First-principles data

* InGaZnO4 in a low-density amorphous state at 5.53 g/cm³, O atom (bonded to 1 In and 2 Ga; 3.00 Å from the defect) at interstitial H (charge -1; as H on metal; nearest metals In at 1.9 Å, In at 2.0 Å, Zn at 2.2 Å, Ga at 3.2 Å and Zn at 3.3 Å): DFT-r2SCAN (remark: such values missed their lab check; a learned potential made the glass; usually not the lowest form at this charge; the sign means little, as η is near 1) electric quadrupole coupling constant C_Q of the O-17 nucleus 4.72 MHz, EFG asymmetry parameter η 0.98
* amorphous Ta2O5 film surface with an areal OH density of 4.7/nm², reaction Ru(tmm)(CO)3 → Ru(tmm)(CO)2* + CO (Ru(tmm)(CO)3 = tricarbonyl(trimethylenemethane)ruthenium) at a full inhibitor layer of acetic acid (bound by AcOH + OH* → C2H3O2* + H2O; 3.9 per nm²), 1.27 nm² supercell: HSE06-D3(BJ)//r2SCAN+rVV10 (remark: not checked against measurements; one patch of a glass that a learned potential made; the reference layer relaxed to a lower form; the separated products may be too high; the slab has a lower form) reaction energy from the separated reactants to the separated products 0.51 eV
* Ru in place of one Si atom in the top plane of the Co/Si-terminated CoSi(100) surface: RPBE on rescaled rev-vdW-DF2 geometries (remark: the same calculation in rev-vdW-DF2 missed its lab check on pure metals) E_segr from a like site at 4.4 Å depth to this site (negative if exothermic) -0.53 eV
* reaction SiN(CH3)2* + H* → HN(CH3)2* + Si* on Si-terminated MnP-type RhSi(011) (axes b < a < c): optB88-vdW//rev-vdW-DF2 (remark: the same calculation in rev-vdW-DF2 missed its lab check; only an estimate, as no saddle converged) Ea relative to separately adsorbed reactants 0.88 eV
* NH4⁺-assisted cleavage by F⁻ of the Si–O bond in a SiF3-OSiH3 cluster representing SiO2 in water, associative route in 1 M pre-associated etchant with 3 extra explicit solvent waters: DLPNO-CCSD(T)/CBS//B3LYP-D4 plus ωB97M-V/SMD solvation (remark: this method missed its lab check) Gibbs free energy of the reactant complex relative to the separated reactants at 25 °C 37.4 kJ mol⁻¹, free energy of intermediate 1 (adduct) at 25 °C with respect to the separated reactants -22.5 kJ mol⁻¹, Gibbs energy at 25 °C of the second transition state, where the silicon–oxygen bond forms, referenced to infinitely separated reactants -5.2 kJ mol⁻¹, second-intermediate free energy referenced to the free reactants (adduct, 25 °C) -15.6 kJ mol⁻¹, Gibbs free energy of TS3 (3 H transfers) relative to the separated reactants at 25 °C 27.1 kJ mol⁻¹, G(INT3, adduct) − G(separated reactants) at 25 °C 8.9 kJ mol⁻¹
* gas-phase reaction TiBr4 + HF → TiFBr3 + HBr: ωB97M-V//PBE0-D3(BJ) (remark: not checked against measurements) molar enthalpy of reaction, Δ_rH_m, at 298 K -28.4 kJ mol⁻¹, reaction Gibbs free energy at 298 K and 1 bar -34 kJ mol⁻¹, reaction Gibbs free energy at 500 K and 1 bar -39 kJ mol⁻¹, reaction Gibbs free energy at 700 K and 1 bar -44 kJ mol⁻¹
* AlN(10-10) with coadsorbed NH2 and H, one on each first-layer Al and N atom, respectively, Al atom (in C2H5Al; bonded to C, and to 3 N of the surface) of the adsorbed product of the step N-H* + N-AlEt2* → (N)2AlEt* + C2H6 (earlier: AlEt3 monomer binds at N-H and loses Et as C2H6), coverage = 1.08/nm2: PBEsol ΔSCF on r2SCAN+rVV10 geometries (remark: its lab check passed, but had no case like this; its calibration, in a metal, may not carry over; the product may have lower forms) Al 2p3/2 XPS binding energy referred to the vacuum level of the surface before adsorption and calibrated to a single measured peak 77.29 eV
* gas-phase reaction SiH3(OiPr) → SiH3(OH) + propene: ωB97M(2)//PBE0-D3(BJ) (remark: not checked against measurements) molar enthalpy of reaction, Δ_rH_m, at 298 K 63.5 kJ mol⁻¹
* NiSi [#62], off-center F on the Ni site: r2SCAN + defect scattering theory (remark: not checked against measurements) Tr(Δρ0)/(3c) (c → 0) 17.7 μΩ cm per at.%, dρ_0,a/dc (c → 0) 13.0 μΩ cm per at.%, dρ_0,b/dc (c → 0) 18.1 μΩ cm per at.%, Δρ0,c per at.% in the dilute limit 22.0 μΩ cm per at.%
* gas-phase reaction Sn(NMe2)4 → SnH(NMe2)3 + MeN=CH2: transition-state theory on ωB97M(2)//PBE0-D3(BJ) (remark: not checked against measurements) log10(k∞/s⁻¹) at 200 °C -12.2, log10(k∞/s⁻¹) at 300 °C -7.6, log10(k∞/s⁻¹) at 400 °C -4.3
* beta-Si3N4 [P63/m], interstitial Si, charge -2, atom: Si with 2 N at 2.21 to 2.54 Å and 4 Si at 2.37 to 2.61 Å, part of the defect: HSE06 ΔSCF on r2SCAN geometries (remark: such values missed their lab check; the frozen core may make Si's shifts 10 to 20% too large) EB(Si 2p) − EB(Si 2p, perfect crystal) -5.34 eV
* the reaction Al(CH3CH(CH2)CH3)2(acac)* → Al(CH3CH(CH2)CH3)2* + acac* on Al/Rh-terminated RhAl(110), acac: acetylacetonate: RPBE//rev-vdW-DF2 (remark: the barrier may be too low, as DFT didn't follow the whole path; DFT didn't follow the whole path) transition-state energy relative to the gas-phase reactant 1.46 eV